Simulation summary

Within r²SCAN+SOC, Nb6Cr5Ni (space group Immm) (-1.2% uniaxial strain along [001]) is found to have a density of states within about 0.4 eV of the Fermi energy of 0.903 states/eV per atom.
intermetallic CoAg2Ni6Cu6 (space group Fmm2) (2 GPa) was studied in DFT (PBEsol), where its density of states within about 0.4 eV of the Fermi energy equals 0.988 states/eV per atom, its spin polarization ratio near the Fermi energy equals -51.34 % and its maximum local spin moment equals 1.658 μB.
Ta4Nb2Zr2SiGe3 (space group I4mm) was studied in r2SCAN meta-GGA, where its density of states within about 0.4 eV of the Fermi energy equals 0.405 states/eV per atom.
intermetallic FeCo4Pt6Ni (space group Pmm2) was studied in r2SCAN meta-GGA, where its density of states within about 0.4 eV of the Fermi energy equals 0.813 states/eV per atom, its spin polarization ratio near the Fermi energy equals -60.03 % and its maximum local spin moment equals 3.250 μB.
Within DFT (PBEsol), Al3Sb2As (space group Cmcm) (-1.2% uniaxial strain along [001]) is found to have a density of states within about 0.4 eV of the Fermi energy of 0.340 states/eV per atom, an energy difference ΔE with respect to the unstrained lattice of 0.706 meV atom⁻¹ and a uniaxial stress (tension positive) of -0.946 GPa.
TiIrGe (space group Pnma) was studied in LDA (VWN), where its density of states within about 0.4 eV of the Fermi energy equals 0.692 states/eV per atom.
iron thallium telluride (Fe2TlTe3) (space group Cmcm) (AFM ↑↑↓↓) was studied in DFT (PBEsol), where its density of states within about 0.4 eV of the Fermi energy equals 0.717 states/eV per atom, its maximum local spin moment equals 1.952 μB and its ΔE vs. the FM-start solution equals -6.551 meV per Fe atom.
Within WC, strontium cobalt palladium oxide (SrCoPdO6) (space group P-31m) (+2% strain applied along the [0001] axis) (remark: doubtful: a missing or small moment may come from starting with too little spin, or none) is found to have a density of states within about 0.4 eV of the Fermi energy of 0.679 states/eV per atom and a spin polarization ratio near the Fermi energy of -21.05 %.
Within r2SCAN meta-GGA, Au6InO8 (space group Fm-3m) is found to have a density of states within about 0.4 eV of the Fermi energy of 0.412 states/eV per atom.
Within HSE06 hybrid DFT, intermetallic RhNiPt2Al4 (space group Imm2) is found to have a density of states within about 0.4 eV of the Fermi energy of 0.315 states/eV per atom.
intermetallic YFe2Al2 (space group I4/mmm) (spin-unpolarized) was studied in r2SCAN meta-GGA, where its density of states within about 0.4 eV of the Fermi energy equals 1.089 states/eV per atom and its energy relative to the ferromagnetically initialized state equals 318.4 meV per Fe atom.
Within PBEsol+SOC, intermetallic RuIr2Co (space group Pmmm) (up-up-down magnetic order) is found to have a density of states within about 0.4 eV of the Fermi energy of 1.187 states/eV per atom and a maximum local spin moment of 0.019 μB.
Within SCAN, intermetallic IrGa (space group Pnma) is found to have a density of states within about 0.4 eV of the Fermi energy of 0.507 states/eV per atom.
Within r2SCAN meta-GGA, intermetallic CoPt2Ni9 (space group P4/mmm) (+0.8% strain applied along the [100] axis) is found to have a density of states within about 0.4 eV of the Fermi energy of 1.103 states/eV per atom, a spin polarization ratio near the Fermi energy of -71.78 %, a maximum local spin moment of 2.050 μB, an energy difference ΔE with respect to the unstrained lattice of 0.374 meV atom⁻¹ and a uniaxial stress (tension positive) of 1.410 GPa.
lutetium cobalt nickel silicide (Lu2Co3NiSi4) (space group C222) was studied in r2SCAN meta-GGA, where its density of states within about 0.4 eV of the Fermi energy equals 0.565 states/eV per atom.
Al4Ca4P4CN3 (space group I4mm) was studied in r2SCAN meta-GGA, where its density of states within about 0.4 eV of the Fermi energy equals 0.278 states/eV per atom.